## Sc5Ni in C2/m
SCAN results
remark: doubtful: it includes the strain energy of another functional's geometry
E_form: -0.15 eV per atom

## SiH4 in I-43m, -1.6% biaxial strain in the (111) plane
rVV10 results
remark: doubtful: two programs disagree under rVV10
cell volume per atom: 12.3 Å3/atom

## HgZn3S2Se2 in R3m
r2SCAN results
E_form: -0.71 eV per atom

## Ga3Al5PAs7 in R3m, at 3 GPa
HSE06 results
length of lattice vector a: 3.946 Å
unit-cell edge length c: 77.30 Å
ρ: 4.298 g/cm3
nearest-neighbor distance averaged over all atoms: 2.409 Å
min. Ga–1NN distance: 2.347 Å
maximum distance from Ga to its first-shell neighbors: 2.429 Å

## SnSi8C in R3m
r2SCAN results
cell volume per atom: 19.4 Å3/atom

## MoRuIrO6 in P-3m1, P-3m1 order with 0% unlike pairs
optPBE-vdW results
DOS near EF (about ±0.4 eV): 0.342 states/eV per atom
spin polarisation near the Fermi level: -21.68 %
max. atomic spin moment ms: 1.707 Bohr magnetons

## TiMoCN in R3m, at 9 GPa
r2SCAN results
length of lattice vector a: 3.007 Å
unit-cell edge length c: 14.96 Å
ρ: 7.223 g/cm3
nearest-neighbor distance averaged over all atoms: 2.105 Å
min. C–1NN distance: 2.089 Å
maximum distance from C to its first-shell neighbors: 2.111 Å

## Hf2PtNiSi4 in Pm, +1.5% biaxial strain in the (001) plane, other dimensions held
r2SCAN results
DOS near EF (about ±0.2 eV): 0.274 states/eV per atom
strain energy per atom: 7.856 meV/atom
average of the two in-plane principal stresses (tension taken as positive): 5.509 GPa

## In5CN4 in I4/m, +1.5% biaxial strain in the (110) plane
GAM results
calculated band gap Eg: 0.00 eV

## HgBe4S3Se2 in Imm2
PET-MAD-S 1.6 (machine-learned potential) results
lowest Γ-point phonon frequency excluding acoustic modes (imaginary reported as negative): 31.82 cm-1

## HfZnGa in P63/mmc
HSE06 results
DOS near EF (about ±0.2 eV): 0.267 states/eV per atom

## MnFe6Al5 in Cmmm, -3% biaxial strain in the (001) plane, other dimensions held
PBEsol results
magnetic moment per atom: 0.25 μB per atom

## Mo5Cr in C2/m
r2SCAN results
length of lattice vector a: 9.822 Å
unit-cell parameter b: 3.111 Å
unit-cell edge length c: 6.214 Å
ρ: 9.800 g/cm3
nearest-neighbor distance averaged over all atoms: 2.668 Å
β angle of the conventional unit cell: 108.4 °

## Nb2Si3C5 in I-4m2, -2.4% biaxial strain in the (001) plane
PBEsol+DMFT results
largest screened d-shell local moment in the paramagnetic phase: 0.087 Bohr magnetons
highest instantaneous on-site magnetic moment of the d electrons: 1.622 Bohr magnetons
quasiparticle mass enhancement: 1.062

## V10MnCuSi4 in I-42m, at 10 GPa
BEEF-vdW results
cell volume per atom: 12.1 Å3/atom

## EuAuTeF in P4/nmm
HSE06 results
cell volume per atom: 22.3 Å3/atom

## CsSnSb in P63mc
vdW-DF-C09 results
E_form: -0.49 eV per atom

## BaAg2ZnPb in Imm2
HSE06 results
calculated band gap Eg: 0.00 eV

## WB2 in R-3m
optB88-vdW results
DOS near EF (about ±0.2 eV): 0.302 states/eV per atom

## Ru2Si in P63/mmc
r2SCAN results
ρ: 9.672 g/cm3
nearest-neighbor distance averaged over all atoms: 2.481 Å
length of lattice vector a: 4.153 Å
unit-cell edge length c: 5.291 Å
average distance from the Ru site to the atoms in its nearest-neighbour shell: 2.683 Å
measured: Ru2Si (orthorhombic, Pnma): density 9.75 g/cm³

## Li3AsSSe3 in Amm2, Cm order with 42% unlike pairs
SCAN results
calculated band gap Eg: 0.00 eV

## Fe2Au5Si in Pbam, on the lattice of Fe2Rh5Si
r2SCAN results
K0: 358 GPa

## NbV2S2Se4 in P3m1, spins ferromagnetic
LDA results
remark: doubtful: it includes the strain energy of another functional's geometry
E_form: -0.95 eV per atom

## Ti2FeCu9 in P4/mmm, on the lattice of Ti2FeNi9
PBEsol results
nearest-neighbor distance averaged over all atoms: 2.473 Å
average Cu-site bond length (12 nearest neighbors): 2.501 Å